Simulation summary

Tl₂CuPaSe₄ [P2/m, monoclinic] was studied in HSE06 hybrid DFT, where its calculated band-gap energy equals 0.83 eV.